Calculated properties

r²SCAN predicts that an O atom (neighbours Ga at 1.83 Å (which has 4 O), Ga at 1.93 Å (5 O), Ga at 2.08 Å (5 O)) in amorphous InGaZnO4 generated with a cooling rate of 270 K/ps (quenched, defect-free, sample ID 5) (remark: not checked against measurements; a learned potential made the glass) has an O 1s binding energy shift without final-state effects, relative to the O average in the defect-free film of 0.14 eV.

HSE06 + one-dimensional multiphonon theory gives Os_{Hf} in baddeleyite-type hafnium oxide (μ_tot(q = +3) = 1 μB, μ_tot(q = +2) = 2 μB) (remark: the host also self-traps holes; the repulsion is overstated; such values missed their lab check badly, and real capture can be far faster) a direct multiphonon-emission cross section for valence-band hole capture at 300 K, q = +2 of 1.3e-23 cm², a direct multiphonon-emission cross section for valence-band hole capture at 450 K, q = +2 of 7.6e-23 cm², a nonradiative hole capture coefficient at 300 K, direct multiphonon emission, for a centre initially in charge state +2 of 8.3e-17 cm³/s and an E_a of the hole-capture cross-section σ_p(T) around 300 K (initial charge state q = +2) of 0.13 eV.

HSE06 on r2SCAN geometries (VASP) gives N on Ge's site at the intrinsic stacking fault on (111) in cubic germanium (Ge) (Fd-3m, No. 227) (+1 charge state, referenced to the corresponding site in the bulk) (remark: not checked against measurements) a relative energy of the site with local hexagonal stacking at a distance of 0.4 Å from the middle of the fault of -0.026 eV, a relative energy of the site with local hexagonal stacking at a distance of 2.9 Å from the middle of the fault of 0.024 eV and a site energy at 3.7 Å from the fault center (cubic stacking) of -0.019 eV.

HSE06 gives oxygen vacancy near the a-SiO2/a-InGaZnO4 interface (model 2) (a-SiO2 side of interface 2, d = 5.7 Å) (remark: one site in one model; this method missed its lab check) an ε(+2/0) − E_VBM, a-InGaZnO4 of 2.57 eV.